With PW91, we obtain for SnSiO4 (space group Cmmm) (+0.75% biaxial strain in the (010) plane) a total energy per atom referenced to zero strain of 2.366 meV atom⁻¹ and a mean in-plane stress (negative in compression) of 4.747 GPa.

Calculations on ordered LiAl0.25Ga0.75O2 (space group No. 1) (+2.4% biaxial strain in the (001) plane) with PET-OMAD-S+D3(BJ) (machine-learned potential) yield a total energy per atom referenced to zero strain of 6.431 meV atom⁻¹ and a mean in-plane stress (negative in compression) of 4.168 GPa.